Simulation summary

formula, space group, case, theory, remark, result
monoclinic CdZn4Al2, C2/m, -, PET-OMAD-S (machine-learned potential), without LO-TO splitting, highest zone-center phonon 381 cm⁻¹
hexagonal LiBrF2, P63/mmc, -, HSE, -, computed smallest direct gap 2.352 eV
GeSi2, I41/amd, "+2.4% biaxial strain in the (001) plane, other dimensions held", r²SCAN, -, "energy relative to the unstrained cell 14.84 meV/atom; mean in-plane stress, positive in tension 4.588 GPa"
monoclinic GeTe2, P21/c, on the lattice of SiTe2, r2SCAN+D3(BJ), -, lowest optical phonon at the zone centre (negative if imaginary) 32.78 cm⁻¹